Calculated properties

When Sr3Pt17Au5 in No. 166 is calculated with r²SCAN, the net magnetic moment is 0.00 μB/atom.

We ran r2SCAN+rVV10 on matteuccite (NaHSO4·H2O) and found that its calculated band gap is 6.25 eV.